Computed values

At the DFT (PBEsol) level, Sc2InN3 (space group P4/nmm) shows a formation energy per atom of -1.32 eV/atom.

According to mBEEF, the Cr8Ru5 (10-11) surface (space group R-3m) (11.8 Å thick) has an electronic density of states near the Fermi level (within about 0.2 eV) of 1.083 states/eV per atom.

According to HSE06 hybrid DFT, Ti9In2Pd16 (space group Cm) (close pair) (remark: doubtful: it includes the strain energy of another functional's geometry) has an E_int of the pair (< 0 for attraction) of 0.893 eV.

According to PBEsol+SOC, MnCo4Ni2 (space group Cm) has a net magnetization of 0.92 μB per atom.

At the PET-OMAD-S (machine-learned potential) level, the Te (001) surface (space group Pm-3m) (6.5 Å thick) shows a γ_surf of 0.23 J m⁻².

At the r2SCAN+SOC level, the Ba2PtCu (11-20) surface (space group R3m) (4.4 Å thick) shows a computed energy band gap of 0.00 eV.

At the r2SCAN meta-GGA level, Rh substituting for Co in CoCuO3 (space group R-3) (1 in 8) (remark: doubtful: the cells may be in different spin or electronic states, so their differences needn't come from the stated change) shows a total magnetization of the cell of 15.96 μ_B.

At the DFT (PBEsol) level, selenium-site iodine (I_{Se}) in ordered Mg0.25Hg0.75Se (space group P-43m) (site fraction 1/16) shows an energy of substitution of 0.12 eV.

At the DFT-LDA level, a freestanding sheet of ZnS2C2O6F6 (space group R-3) (layer count 1) shows an electron effective mass of 1.49 mₑ.

According to HSE06 hybrid DFT, the V8W (101) surface (space group I4/mmm) (5.7 Å thick) has a computed energy band gap of 0.00 eV.

According to rVV10, I substituting for S (site 3 of 3) in Ta4MoS3Se7 (space group Cm) (1 in 9) has an electronic density of states near the Fermi level (within about 0.4 eV) of 0.556 states/eV per atom.

At the DFT-LDA level, the Ru2CoCuAl2 (110) surface (space group P4/mmm) (8.2 Å thick) shows an electronic density of states near the Fermi level (within about 0.2 eV) of 1.064 states/eV per atom.